Calculated properties

Hf0.76Ge0.24O2 glass; r²SCAN with HSE06's shift (remark: a learned potential made the glass); calculated band gap energy by the Tauc method 5.198 eV; n(633 nm) 1.998
Y2O3/P2O5-doped SiO2 glass (6 mol% Y2O3 and 3.8 mol% P2O5); r²SCAN with HSE06's shift (remark: a learned potential made the glass); calculated band gap energy by the Tauc method 6.836 eV; n(633 nm) 1.514
Si0.78Al0.22O0.55N0.89 glass; r²SCAN with HSE06's shift (remark: a learned potential made the glass); calculated band gap energy by the Tauc method 4.967 eV; n(633 nm) 1.876
HfO2-SiO2-ZrO2 glass (25 mol% SiO2 and 23 mol% ZrO2, balance HfO2); r²SCAN with HSE06's shift (remark: a learned potential made the glass); calculated band gap energy by the Tauc method 5.331 eV; n(633 nm) 1.966